Computed values

crystal	system	theory	remark	work function change upon coating (vacuum level shift, no band bending) [eV]
uncoated rutile-phase TiO2(110)	ordered monolayer of the carboxylic acid C12H25NO2 (R-COOH → RCOO* + H*, R = 11-aminoundecyl, H* on a surface anion), molecules packed at 2.61 per nm², 1 to a cell	optB88-vdW on rev-vdW-DF2 geometries	this kind of calculation missed its lab check; sensitive to the slab's thickness; such changes were mostly too negative	-1.98